Simulation summary

Crystal & Symmetry & System & Theory & Remark & Result \\
\hline
BiSbSe2Te & R3m & sheet, 2 layers & RPBE+D3 & - & VBM depth below vacuum 5.40 eV \\
Ta₂NbC₃ & Immm & - & PET-OMat-S (machine-learned potential) & without LO-TO splitting & highest optical phonon frequency at Γ 609 cm^-1 \\
SnSiO4 & Pmn21 & - & mBJ & - & reciprocal of the direction-averaged inverse hole effective mass 1.984 m0 \\
rock-salt SrO & Fm-3m & - & r²SCAN & - & reciprocal of the direction-averaged inverse hole effective mass 0.893 m0 \\
TaSnS₄ & - & Bi-for-Ta substitution (BiTa) in a sheet, 1 in every 6 substituted & r²SCAN & - & work function 5.60 eV \\
BeZnSe2 & P3m1 & neutral Be vacancy, 36-atom cell, from the pure elements & PET-OMat-S (machine-learned potential) & - & energy of formation 2.86 eV \\
SrPd₂As₂ & I4/mmm & - & PBEsol & - & E_form -0.78 eV per atom \\
Mg4ZrN4 & P-43m & Na substituting for Mg (site 2 of 2), 1 in 16 & PBE & - & a 4.958 Å; doped-site bond distance d_avg, averaged over the 4 nearest neighbours 2.256 Å; ΔV_atom/V_atom 1.024 % \\
TiHfCN & R3m & - & PBE & - & D(E) averaged from about 0.2 eV below to about 0.2 eV above EF 0.295 states/eV per atom; mean magnitude of the group velocity on the Fermi surface 6.689 10⁵ m/s \\
GeSb2SeTe3 & - & Sn substituting for Sb (next to 6 Te) in a sheet, 25% Sn & PBE+D2 & doubtful & work function 4.54 eV \\
Mg₂ZrO₄ & I4̄2d & - & PBEsol & - & one-third of the trace of the high-frequency dielectric tensor 3.311; static refractive index n(0) averaged over directions 1.820; optical anisotropy Δn (ne − no) -0.039 \\
TiSiO4 & Cmmm & (010) surface, 9.5 Å film & HSEsol & - & computed bandgap energy 1.94 eV \\
Li₂SnN₂ & P3̄m1 & (112̄0) surface plane, film 4.9 angstroms in thickness & HSE06 & - & conduction band minimum below the vacuum level 3.42 eV \\
rubidium aluminate (RbAlO₂) & Pna2₁ & - & PBEsol & doubtful: it includes the strain energy of another functional's geometry & E_form -2.58 eV per atom \\
CdZn₄S₄Te & R3m & - & MACE-MPA-0 (machine-learned potential) & - & average volume per atom 23.2 A^3/atom \\
TaMo & Cmmm & neutral Ta vacancy (VTa), calculated in a cell of 32 atoms & PBEsol & - & average outward displacement of the defect's nearest neighbors -0.070 Å; greatest distance moved by any host atom 0.092 Å \\
Hg₂ZnTe₃ & C2 & neutral Zn antisite on the Te site (ZnTe) (4-fold site), biaxial ε∥ = -2%, (100) plane in the ordered lattice's basis, cell size 24 atoms, μi at pure-element values & PBEsol & - & energy of formation 1.35 eV \\
CuPt-ordered AlGaAs₂ & - & (112̄0) surface plane, film 4.0 angstroms in thickness & HSE06@PBE & - & computed direct band gap 2.556 eV \\
Ba2TiNbO6 & P4/mmm & - & PBE & - & average volume per atom 13.6 A^3/atom \\
InGa₂AlO₆ & R3 & neutral Al vacancy (VAl), calculated in a cell of 40 atoms & PBEsol & - & computed largest gap near EF 2.506 eV; computed E_LUMO − E_HOMO 0.000 eV \\
ScAl5N6 & R3 & - & HSE06 & - & computed largest gap near EF 5.226 eV; computed E_LUMO − E_HOMO 5.226 eV \\
Hf₂TiSiO₈ & I4̄m2 & - & MACE-MPA-0+D3(BJ) (machine-learned potential) & - & average volume per atom 11.6 A^3/atom \\
In₃AlGaN₂As₃ & Cm & (0 1 0) surface plane, film 7.8 angstroms in thickness & PBE & - & VBM depth below vacuum 5.01 eV \\
CoNiSi4 & R-3m & - & PBEsol & - & D(E) averaged from about 0.4 eV below to about 0.4 eV above EF 0.187 states/eV per atom \\